First-principles data

KCsS (space group P63/mmc, hexagonal); PBEsol; enthalpy of formation -0.92 eV per atom